{"compound": "hafnium niobium titanium oxide HfNb₂TiO₈", "space_group": "Pm, monoclinic", "system": "uniaxial strain ε = +1.2% along [100]", "method": "DFT-PBEsol", "volume [Å3/atom]": 11.6}